First-principles data

compound; symmetry; case; method; result; lab value
RbK7SrMgW4ReO24As; #1; spin-unpolarized; HSE06; "calculated direct gap E_g^dir 4.20 eV; density 3.94 g/cc"; -
B9C3F15; R-3; -; HSE06; calculated direct gap E_g^dir 6.92 eV; -
PbGeTe2; #160; -; HSE06; calculated direct gap E_g^dir 1.14 eV; -
OsNaCs2O6; #42; -; HSE06; calculated direct gap E_g^dir 2.76 eV; -
RuSr3O5; #62; -; r²SCAN; calculated direct gap E_g^dir 1.01 eV; -
GaLa3O6; #36; -; HSE06; "calculated direct gap E_g^dir 5.61 eV; calculated band-gap energy (incl. SOC) 5.46 eV"; -
Cs2MnGaO4(OH)4; I-4; -; HSE06; "calculated direct gap E_g^dir 2.52 eV; calculated band-gap energy (incl. SOC) 2.49 eV"; -
MgB2C2; Pnnm; -; HSE06; calculated direct gap E_g^dir 2.62 eV; -
SrInO4N; #2; -; r²SCAN; calculated direct gap E_g^dir 2.25 eV; -
FeTlO2; #190; -; HSE06; calculated direct gap E_g^dir 2.86 eV; -
PtSb2S4; #130; -; HSE06+D3; "calculated direct gap E_g^dir 1.19 eV; density 5.79 g/cc"; -
SnMgSb2; #33; -; HSE06; "calculated direct gap E_g^dir 1.09 eV; calculated band-gap energy (incl. SOC) 0.86 eV"; -
TeS2; #40; -; HSE06; calculated direct gap E_g^dir 2.49 eV; -
Ni2CdO4; #141; -; r²SCAN+U; calculated direct gap E_g^dir 0.59 eV; -
ordered Mg0.8Hg0.2O; #194; -; r²SCAN+rVV10; calculated direct gap E_g^dir 2.00 eV; -
Al2O3; #9; -; r²SCAN; calculated direct gap E_g^dir 4.75 eV; Al2O3 (α, R-3c): band gap 8.8 eV (300 K)